DFT results

| compound | case | functional | BE(Cu 2p3/2) relative to the Fermi edge with single-line experimental calibration [eV] | Cu 2p3/2 core-level shift with respect to the substrate line [eV] |
|---|---|---|---|---|
| adsorbate-free Cu(100) | surface Cu atom (bonded to 8 Cu, and to O of the adsorbate; 0.1 Å above the adsorbate-free surface's top heavy atom) beside intact adsorbed HCOOH, θ = 0.99 nm⁻² | RPBE ΔSCF on r2SCAN+rVV10 geometries | 932.39 | -0.42 |